| formula | case | theory | remark | atomic spin population (Voronoi partitioning) [electrons] |
|---|---|---|---|---|
| ferroelectric orthorhombic HfO2 | lutetium-on-hafnium substitution, charge 0, spin 1/2, about C1 symmetry, nucleus: Hf with 7 O at 2.09 to 2.22 Å, 2.12 Å from the atom with the most spin | PBEsol on HSE06 geometries | a lower, rearranged state exists; the defect's images may have set the spin's place; the electron may be partly the host's own | -0.006 |